## CoNiSi<sub>2</sub> in Pmn2<sub>1</sub>, under biaxial strain of -1% in the (100) plane
GFN1-xTB (tight binding) results
strain energy: 1.576 meV per atom
mean in-plane stress σ<sub>∥</sub> (positive = tensile): -1.580 GPa

## GeSiN<sub>2</sub>O in Cm, [100] axis strained uniaxially by -3%
PET-OMat-S (machine-learned potential) results
strain energy: 6.061 meV per atom
tension-positive uniaxial stress: -5.384 GPa

## rhombohedral tetraaluminium tricarbide, under biaxial strain of +1.5% in the (0001) plane
CHGNet 0.3.0 (machine-learned potential) results
strain energy: 5.193 meV per atom
mean in-plane stress σ<sub>∥</sub> (positive = tensile): 4.402 GPa

## Cd<sub>8</sub>S<sub>5</sub>Se<sub>3</sub> in Pm, [001] axis strained uniaxially by +0.5%
DFT (LDA) results
strain energy: 0.085 meV per atom
tension-positive uniaxial stress: 0.257 GPa

## CaSnO3 in R-3, +0.5% uniaxial strain along [0001]
DFT-PBEsol results
strain energy: 0.092 meV per atom
tension-positive uniaxial stress: 0.687 GPa

## SnGeSi<sub>2</sub>O<sub>8</sub> in Pm, +2% biaxial strain parallel to (010), zero out-of-plane strain
SevenNet-0 (machine-learned potential) results
strain energy: 11.41 meV per atom
mean in-plane stress σ<sub>∥</sub> (positive = tensile): 8.983 GPa

## AlB<sub>5</sub>N<sub>3</sub>P<sub>3</sub> in Cm, under biaxial strain of -2.4% in the (001) plane
PBE+D3(BJ) results
strain energy: 11.08 meV per atom
mean in-plane stress σ<sub>∥</sub> (positive = tensile): -6.309 GPa

## CdFeTe<sub>2</sub> in P-4m2, under biaxial strain of +2% in the (001) plane
MACE-MPA-0 (machine-learned potential) results
strain energy: 3.463 meV per atom
mean in-plane stress σ<sub>∥</sub> (positive = tensile): 0.865 GPa

## WMoTe<sub>4</sub>, 2D slab, ε<sub>biax</sub> = +2.4% in plane
DFT-PBE results
strain energy: 12.05 meV per atom
avg. in-plane σ<sub>2D</sub> (tension > 0): 2.249 N/m

## Ru<sub>4</sub>Ge<sub>3</sub>Si in R3, under biaxial strain of -0.75% in the (0001) plane
SevenNet-0+D3(BJ) (machine-learned potential) results
strain energy: 1.084 meV per atom
mean in-plane stress σ<sub>∥</sub> (positive = tensile): -1.740 GPa

## HfZrS<sub>4</sub> in P-3m1, +4.5% biaxial strain parallel to (0001), zero out-of-plane strain
SevenNet-l3i5+D3(BJ) (machine-learned potential) results
strain energy: 41.68 meV per atom
mean in-plane stress σ<sub>∥</sub> (positive = tensile): 6.203 GPa

## cadmium diiodide, 2D slab, ε<sub>biax</sub> = +2.25% in plane
DFT-PBEsol results
strain energy: 5.599 meV per atom
avg. in-plane σ<sub>2D</sub> (tension > 0): 0.743 N/m

## NbLuS6, 2D slab, +1.5% uniaxial strain in its plane, at right angles to a shortest lattice vector
PET-MAD-S 1.6 (machine-learned potential) results
strain energy: 1.337 meV per atom
uniaxial stress (tension positive): 1.258 N/m

## In<sub>4</sub>Se<sub>3</sub>S in P3m1, shear strain of +2.25% between the [11-20] and [0001] directions
r2SCAN+D3(BJ) results
strain energy: 0.397 meV per atom
σ<sub>shear</sub>: 0.201 GPa

## SnGe<sub>2</sub>Si<sub>3</sub>N<sub>8</sub> in Pm, [001] axis strained uniaxially by -1%
PBE+D3(BJ) results
strain energy: 0.826 meV per atom
tension-positive uniaxial stress: -2.181 GPa

## Ga<sub>3</sub>AlN<sub>4</sub> in P-43m, [111] axis strained uniaxially by -0.5%
GFN1-xTB (tight binding) results
strain energy: 0.165 meV per atom
tension-positive uniaxial stress: -0.845 GPa

## zinc-blende ZnTe, under uniaxial strain of +1.6% in the [001] direction, other dimensions fixed
RPBE results
strain energy: 1.336 meV per atom
tension-positive uniaxial stress: 0.901 GPa

## BaCo<sub>2</sub>As<sub>2</sub> in I4/mmm, +4.5% biaxial strain parallel to (001), zero out-of-plane strain
MACE-MPA-0 (machine-learned potential) results
strain energy: 40.17 meV per atom
mean in-plane stress σ<sub>∥</sub> (positive = tensile): 6.448 GPa

## KLaSn2O6 in P4/mmm, +1.5% uniaxial strain along [001]
DFT-PBEsol results
strain energy: 2.152 meV per atom
tension-positive uniaxial stress: 3.550 GPa

## NaMgSb in P4/nmm, under biaxial strain of -3.6% in the (001) plane
SevenNet-l3i5 (machine-learned potential) results
strain energy: 11.98 meV per atom
mean in-plane stress σ<sub>∥</sub> (positive = tensile): -2.026 GPa

## platinum(IV) selenide, 2D slab, ε<sub>biax</sub> = -0.75% in plane
GFN1-xTB (tight binding) results
strain energy: 0.937 meV per atom
avg. in-plane σ<sub>2D</sub> (tension > 0): -0.516 N/m

## HfSSe in P2<sub>1</sub>/m, [001] axis strained uniaxially by +1.6%
r2SCAN+rVV10 results
strain energy: 2.381 meV per atom
tension-positive uniaxial stress: 2.046 GPa

## WSnO4 in Pnna, +2.4% biaxial strain in the (010) plane, other dimensions held
CHGNet 0.3.0 (machine-learned potential) results
strain energy: 7.551 meV per atom
mean in-plane stress σ<sub>∥</sub> (positive = tensile): 3.022 GPa

## In4SbP3 in P-43m, +3% biaxial strain in the (001) plane
PET-OMAD-S (machine-learned potential) results
strain energy: 10.53 meV per atom
mean in-plane stress σ<sub>∥</sub> (positive = tensile): 1.956 GPa

## chalcopyrite copper gallium ditelluride, under biaxial strain of -1.6% in the (001) plane
r2SCAN+D3(BJ)-ATM results
strain energy: 3.598 meV per atom
mean in-plane stress σ<sub>∥</sub> (positive = tensile): -1.336 GPa

## ScLuO<sub>3</sub> in P3m1, under biaxial strain of +0.8% in the (0001) plane
DFT-PBEsol results
strain energy: 1.344 meV per atom
mean in-plane stress σ<sub>∥</sub> (positive = tensile): 2.514 GPa

## Ti<sub>2</sub>N<sub>2</sub>O in Cmc2<sub>1</sub>, [100] axis strained uniaxially by +0.5%
DFT-PBEsol results
strain energy: 0.126 meV per atom
tension-positive uniaxial stress: 0.547 GPa

## Sc<sub>3</sub>InN<sub>4</sub> in R-3m, [0001] axis strained uniaxially by -1.5%
PET-MAD-S 1.6 (machine-learned potential) results
strain energy: 2.886 meV per atom
tension-positive uniaxial stress: -5.470 GPa

## CdZn<sub>2</sub>S<sub>3</sub> in P3m1, [1-100] axis strained uniaxially by -1.2%
PET-OMat-S (machine-learned potential) results
strain energy: 0.665 meV per atom
tension-positive uniaxial stress: -0.820 GPa

## MgZn<sub>3</sub>O<sub>4</sub> in Pmm2, [100] axis strained uniaxially by -0.8%
DFT-PBEsol results
strain energy: 0.320 meV per atom
tension-positive uniaxial stress: -0.915 GPa

## BaPI in Cc, +2.4% biaxial strain in the (010) plane, other dimensions held
PET-OMat-S (machine-learned potential) results
strain energy: 8.011 meV per atom
mean in-plane stress σ<sub>∥</sub> (positive = tensile): 1.320 GPa

## thortveitite-type magnesium diarsenate, under biaxial strain of -1% in the (001) plane
SevenNet-0 (machine-learned potential) results
strain energy: 1.072 meV per atom
mean in-plane stress σ<sub>∥</sub> (positive = tensile): -1.418 GPa